Computed values

| Formula | Symmetry | System | Method | Remark | Maximum zone-center phonon frequency (no LO-TO splitting) [cm^-1] |
|---|---|---|---|---|---|
| CuFeS2O8 | C2/m | - | PET-OMat-S (machine-learned potential) | without LO-TO splitting | 1091 |
| ordered AlAs0.5Sb0.5 | P-4m2 | - | DFT-PBE | without LO-TO splitting | 348 |
| ordered CdSe0.25Te0.75 | P3m1 | - | bond-order (force field) | without LO-TO splitting | 209 |
| K3Cl2I | P-6m2 | at 8 GPa | DFT (LDA) | without LO-TO splitting | 268 |